Computed values

| formula | space group | case | method | remark | result |
|---|---|---|---|---|---|
| tetragonal Ca₂IrSn₈ | No. 123 | Sr atom occupying a Ca lattice site (Sr_{Ca}), 1 in 8 | r²SCAN | - | cell parameter a 4.704 angstrom; cell length c 12.57 angstrom; average distance from the dopant site to its 13 nearest neighbors 3.417 angstrom; change in average atomic volume 0.541 % |
| rhombohedral Y₇FeI₁₂ | No. 148 | Zr atom occupying an Y lattice site (Zr_{Y}) (6-fold site), 1 in 14 | r²SCAN | - | calculated largest energy gap near the Fermi level 0.204 eV; calculated E_gap (HOMO-LUMO) 0.000 eV |
| rhombohedral KGdTe₂ | No. 166 | neutral H interstitial (Hᵢ), 28-atom cell | HSE06 | - | maximum site-projected spin moment 7.091 μ_B |
| tetragonal Sr₃Mg₂ | No. 127 | K atom occupying a Sr lattice site (K_{Sr}) (14-fold site), 1 in 24 | MS1 | - | near-Fermi-level density of states (DOS, window half-width ≈ 0.4 eV) 1.014 states/eV per atom |
| LiLuPdGe | F-43m | Ca substituting for Lu, 1 in 8 | r²SCAN | - | substitution energy 0.61 eV |
| Nb3SBr7 | P3m1 | sheet, 2 layers | HSE12s | - | calculated band gap E_g 0.71 eV |
| monoclinic NbAl₈ | No. 12 | middle pair | r²SCAN | doubtful: the cell, or its vacuum, may be too small for this result | pair interaction energy (negative = attractive) 0.002 eV |
| monoclinic Ba₂ZnSn | No. 11 | (010) face, 7.2 Å film | HSE06 | doubtful: the gap is so narrow that the bands may be crossed or inverted | calculated minimum direct energy gap 0.152 eV |
| tetragonal Pd₅Cu₂Sb | No. 139 | (100) face, 10.1 Å film | r2SCAN+SOC | doubtful: it includes the strain energy of another functional's geometry | surface energy per unit area 1.48 J/m2 |
| rhombohedral Li₂CaAg₂P₂ | No. 166 | (101̄1) face, 10.9 Å film | HSE06 | - | calculated band gap E_g 0.90 eV |
| orthorhombic YPtAl | No. 62 | (010) face, 4.4 Å film | vdW-DF2 | - | near-Fermi-level density of states (DOS, window half-width ≈ 0.2 eV) 0.789 states/eV per atom |
| GaAl7Sb8 | P1 | - | r²SCAN | - | calculated largest energy gap near the Fermi level 1.334 eV; calculated E_gap (HOMO-LUMO) 1.334 eV |